Calculations on a vacancy of N at the 180° domain wall on (10-10) in wurtzite AlN (the zigzag inversion boundary IDB*, charge +3, one defect per 185 Å² of wall, wall moving held flat) with LDA on r²SCAN+rVV10 geometries (remark: not checked against measurements) yield an energy barrier for moving the defect-free domain wall over the same wall area of 5.791 eV.